Calculated properties

crystal, space group, case, method, remark, zero-phonon line (ZPL) for hole capture at q = -1 [eV], E_rel (h⁺ capture at q = -1) [eV], photoluminescence linewidth at 300 K for recombination of a valence-band hole with the defect in charge state -1 [eV]
ferroelectric LiTaO3, R3c, interstitial As, r2SCAN with HSE06 band edges, a lower state may be missing, 3.83, 1.34, 0.70